Calculated properties

Compound & Symmetry & Method & Result \\
\hline
Fe$_{5}$Zn$_{2}$Al & I4/mmm & DFT-r2SCAN & quadrupole coupling size (Al) 1.22 MHz; highest NQR line (Al) 0.367 MHz \\
K$_{4}$U$_{3}$NbO$_{12}$ & Im$\bar{3}$m & DFT-HSE06 & sizes of the largest moments within atomic spheres (U) 0.88 μB \\